Simulation summary

Crystal & Space group & System & Functional & Remark & Result \\
\hline
CsNiBr3 & P63/mmc & neutral H interstitial, 30-atom cell, from the pure elements & DFT (LDA) & doubtful: it includes the strain energy of another functional's geometry & formation enthalpy 0.1 eV \\
Cu1 Ga1 Zr1 & Imm2, #44 & neutral Cu on the Ga site, 24-site supercell, all Δμ = 0 relative to the elemental phases & SOGGA & doubtful: it includes the strain energy of another functional's geometry & formation enthalpy 1.5 eV \\
Sc7 Si16 W1 & Cc, #9 & distant pair & DFT-PBEsol & - & electronic density of states near the Fermi level (within about 0.4 eV) 0.315 states/eV per atom; pair interaction energy (negative = attractive) 0.054 eV \\
Al5 Rh2 & P6₃/mmc, #194 & Ga replacing Al (next to 6 Al and 6 Rh), on 1 of 20 sublattice sites & SCAN & - & electronic density of states near the Fermi level (within about 0.4 eV) 0.171 states/eV per atom \\
B1 Pd2 & Pnnm, #58 & Ga replacing Pd, on 1 of 16 sublattice sites & DFT-PBEsol & - & substitution energy E_sub 1.4 eV \\
Ga3 Mg1 & Pm3̄m, #221 & - & DFT (r2SCAN) & - & cell parameter a 4.144 Å \\
Ir1 Li2 Si3 (101̄0) surface & P6₃/mmc, #194 & film thickness 8.6 Å & DFT (r2SCAN) & - & electronic density of states near the Fermi level (within about 0.2 eV) 0.262 states/eV per atom \\
disilicon carbide & Cm, #8 & N replacing C (site 3 of 4), 8.33% N doping & DFT (r2SCAN) & - & electronic density of states near the Fermi level (within about 0.4 eV) 0.135 states/eV per atom \\
Mg1 O2 Zn1 & Cmmm, #65 & neutral vacant O site (site 3 of 4), 24-site supercell, all Δμ = 0 relative to the elemental phases & DFT (r2SCAN) & - & formation enthalpy 5.3 eV \\
Al2 Cu1 Se4 (101) surface & I4̄2m, #121 & film thickness 4.8 Å & DFT (r2SCAN) & - & γ_surf 0.5 J m-2 \\
Ag1 I2 Rb1 & I4̄m2, #119 & - & DFT (r2SCAN) & - & cell parameter a 4.546 Å; lattice constant c 15.25 Å \\
Au3 Ca2 Sr1 (110) surface & P4/mmm, #123 & film thickness 7.7 Å & r2SCAN+SOC & - & WF 2.8 eV \\